DFT results

DFT-r2SCAN run on FrScSe2 (space group P63/mmc), (11-20) surface, 6.0 Å film finished: surface energy = 0.43 J/m²